First-principles data

amorphous HfO2 with 6.7 OH per nm², surface Hf atom (bonded to 6 O, and to O of the adsorbate; 3.0 Å below the adsorbate-free surface's top heavy atom) beside the adsorbed product of the step O-Hf(C5H5)(NMe2)2* + H2O → O-Hf(C5H5)(NMe2)(OH)* + HNMe2 (earlier: HfCp(NMe2)3 binds at O-H and loses NMe2 as HNMe2), coverage 0.84 per nm²
functional: r²SCAN ΔSCF on r²SCAN+rVV10 geometries
remark: its lab check passed, but had no case like this; one small patch, and a learned potential made the glass; its calibration, in a metal, may not carry over; the product may have lower forms; less sure for a transition metal in a compound
Hf 4f7/2 binding energy (referenced to the vacuum level of the adsorbate-free surface, calibrated to one measured line): 21.02 eV